formula	method	remark	minimum adsorbate–surface Mo–Si distance [Å]	shortest bond from adsorbate Mo to surface Mo [Å]	minimum adsorbate–surface Cl–Si distance [Å]	minimum adsorbate–surface O–Si distance [Å]	minimum adsorbate–surface O–Mo distance [Å]	longest Mo–Cl bond in the adsorbed species [Å]
MoOCl<sub>3</sub> adsorbed on the Si-terminated (112) surface of tetragonal MoSi<sub>2</sub>	rev-vdW-DF2	some starts fell apart, so it may be short-lived	2.51	3.10	2.19	1.66	2.20	2.68